Computed values

| Crystal | Symmetry | Case | Method | Remark | Result |
|---|---|---|---|---|---|
| rhombohedral MoRh | R-3m | - | PBEsol | - | atomic volume 14.4 Å³ per atom |
| hexagonal CaHgOS | P6_3mc | biaxially strained by +1.6% in the (0001) plane | r2SCAN | - | computed Eg 1.19 eV |
| tetragonal Mn2FePt | P4/mmm | - | SevenNet-0 (machine-learned potential) | - | isotropic shear modulus μ (Hill approximation) 52.43 GPa; E_VRH 134.1 GPa; C11 105.7 GPa; C12 76.98 GPa; C13 109.1 GPa; C33 224.1 GPa |
| LiInO2 | P4/nmm | - | HSE06@PBE | - | computed smallest valence-to-conduction band gap at the same k-point 2.666 eV |
| trigonal ordered Sn0.2Si0.8C | P3m1 | 3 GPa | PBE | - | computed Eg 0.59 eV |
| trigonal ordered ZnS0.875Te0.125 | P3m1 | +2.4% axial strain in the [11-20] direction | MACE-MPA-0 (machine-learned potential) | - | E_strain 2.673 meV per atom; σ (uniaxial, tension positive) 1.674 GPa |
| Hg2SSe | Cm | +0.8% biaxial strain in the (010) plane | PBEsol | - | longest S–X distance (X = first-shell neighbor) 2.591 Å; strain along the (010) plane normal -0.911 % |
| trigonal ordered InP0.5As0.5 | P3m1 | +3% biaxial strain parallel to (0001), zero out-of-plane strain | PET-OMat-S+D3(BJ) (machine-learned potential) | without LO-TO splitting | top zone-centre optical mode 300 cm-1 |
| trigonal Pb13Si3 | P3m1 | - | r2SCAN | doubtful: it includes the strain energy of another functional's geometry | ΔEf 0.33 eV/atom |
| Pt4TiSi3 | Pm | -1.6% biaxial strain in the (010) plane | MACE-MPA-0 (machine-learned potential) | - | E_strain 2.147 meV per atom; mean in-plane stress (negative in compression) -1.443 GPa |
| rhombohedral Ca4VO6 | R-3c | - | r2SCAN | - | net magnetic moment μ 0.00 μ_B/atom |
| monoclinic ordered Ge0.25Si0.75O2 | C2/m | +1.5% biaxial strain parallel to (100), zero out-of-plane strain | HSE06@PBE | - | computed Eg 5.44 eV |
| SnCd2Te3 | I4/mmm | - | r2SCAN | - | computed Eg 0.00 eV |
| cubic BaSrFeBiO6 | F-43m | - | LDA | not the ground state; doubtful | density of states N(E) averaged over approximately EF ± 0.2 eV 0.126 states/eV per atom; spin polarisation near the Fermi level -80.97 % |
| tetragonal HfGeSi2O8 | I-4m2 | - | r²SCAN0 | - | computed smallest valence-to-conduction band gap at the same k-point 3.982 eV |
| rhombohedral ordered In0.5Ga0.5AlO3 | R3 | R3 configuration, 88% heteroatomic pairs | SevenNet-l3i5 (machine-learned potential) | - | energy per atom referenced to the R3-ordered phase with 25% unlike pairs 14.68 meV per atom |